Calculated properties

At the HSE06 ΔSCF on r2SCAN+rVV10 geometries level, an O atom (in CH3O3S; bonded to S; one of 2 alike) of reacted MeSO3H (split into CH3O3S (on Cu) and H (on O)) on clean (111) surface of Cu2O (coverage 0.81 per nm²) (remark: not checked against measurements; another termination may be more stable; the surface is metastable, as it has a lower form; includes a rearrangement of the slab; other products may be lower) shows a ΔBE(O 1s) relative to gas-phase MeSO3H (O bonded to S) of -1.81 eV.

At the r²SCAN level, an O atom (bonded to 1 Ga and 3 Zn; 3.94 Å from the defect) at interstitial H (charge -1; as a hydroxyl; nearest metals Ga at 2.4 Å, Zn at 2.5 Å, Zn at 2.5 Å, Ga at 2.8 Å and Ga at 3.0 Å) in amorphous GaZnO_x (Ga/Zn = 1/1) (remark: such values missed their lab check; a learned potential made the glass; metals trap two of the electrons) shows a ¹⁷O quadrupolar coupling constant C_Q of -1.71 MHz and a quadrupolar asymmetry parameter ηQ of 0.26.

At the DD-r2SCAN level, Zr-site La neighboring Hf-site Ta in ordered Hf0.5Zr0.5O2 in Pc (an ordered alloy, in its lowest form at each charge) (remark: not checked against measurements) shows an algebraically smallest eigenvalue of Pij, the elastic dipole tensor, in the 0 charge state (positive if the crystal expands) of 11.0 eV, a median of the three elastic dipole tensor eigenvalues for the defect with charge 0 (positive when the crystal tends to expand) of 12.6 eV and a largest principal value of the elastic dipole tensor in charge state 0 (positive for lattice expansion) of 19.6 eV.

At the r2SCAN+rVV10 level, Y-doped antipolar orthorhombic Pbca HfO2 with 6.25% Y on the cation sites and 1.56% charge-compensating O vacancies on the O sites (clamped to the polar phase's (111) plane at -1% biaxial strain, in its own lowest orientation, one quasi-random Hf30Y2O63 cell) shows a mean Bader net atomic charge on yttrium of 2.25 e, a mean Bader net atomic charge on hafnium of 2.72 e and a mean Bader net atomic charge on oxygen of -1.37 e.

According to r²SCAN, ruthenium monosilicide in Pm-3m (in biaxial tension in (100), equal strains in the plane, free along its normal) has a lowest phonon frequency at 4% biaxial strain (small-supercell wavevectors, translational modes excluded, negative if imaginary) of 2.34 THz and a lowest phonon frequency at 6% biaxial strain (small-supercell wavevectors, translational modes excluded, negative if imaginary) of 1.32 THz.

According to r²SCAN, an excess sulfur atom in a-Ti37Al27C36 (in one cell, at the most stable site, with nearby atoms Al 2.29, Ti 2.32, Ti 2.42, Ti 2.48, Ti 2.52, Ti 2.84 Å away) (remark: a most stable site has a host atom moved to another place, and a lower one may have been missed; a learned potential made the glass) has a net Bader charge of the sulfur atom of -1.58 e, an approximate partial volume of S of 21.0 Å3 and a max. displacement u_max of the host atoms (reached by C) of 2.23 Å.

According to DD-r2SCAN, Al-site Si neighboring a H interstitial defect in corundum (alumina) (net spin 1 μB at charge -1 and 0 μB at charge -2, in a metastable form at charge -2) has a ΔQ (-1/-2) of 1.68 amu^½ Å and a largest single-atom relaxation between charge states -1 and -2 of 0.15 Å.

According to ωB97M-V/C-PCM//B3LYP-D4, Si-Si scission by OH⁻(aq) (Si model cluster: Si(OH)3-Si(SiH3)3) (3 further explicit waters, etchant at 1 mol/L, associative path) (remark: this method missed its lab check; in ωB97M-V/SMD it lies below a neighboring minimum, so is no barrier from that side) has a ΔG(TS2, Si–Si cleavage) vs. separated reactants at 25 °C of -2.1 kJ/mol.